DFT results

gas-phase dissociation SnMe3(acac) → SnMe2(acac) + CH3, acac: acetylacetonato / PBE0-D3(BJ)//ωB97X-D3(BJ) (remark: not checked against measurements) / 0 K bond dissociation energy 2.71 eV
a-Ga-Zn-O (cation ratio Ga:Zn = 5:1), Zn atom (neighbours O at 1.90, 1.91 and 1.99 Å; nearest metal Zn at 2.94 Å; 2.82 Å from the defect) at interstitial H (charge +1; as a hydroxyl; nearest metals Zn at 2.4 Å, Ga at 2.6 Å, Ga at 2.6 Å, Zn at 2.8 Å and Zn at 2.8 Å) / LAK ΔSCF on r2SCAN geometries (remark: not checked against measurements; a learned potential made the glass; without the cell's charged background, about 0.2 eV higher per unit of positive charge) / ΔBE(Zn 2p) relative to the Zn mean in the defect-free film 0.63 eV